First-principles data

SnAu2 (101) (I4/mmm, No. 139), thickness t = 13.6 Å; DFT (LDA); work function 4.5 eV
Mo3NbTi2 (010) (Amm2, No. 38), thickness t = 8.7 Å; r²SCAN+SOC; work function 4.4 eV
SrGaP (Pnma), (010) surface, 9.1 Å film; r²SCAN+rVV10; work function 3.4 eV
Zn4Cu5Ag (110) (P4/mmm, No. 123), thickness t = 4.2 Å; hybrid DFT (HSE06) (remark: doubtful: the cells may differ in a second way, such as a distortion that only some of them made, so their differences needn't come from the stated change); work function 4.3 eV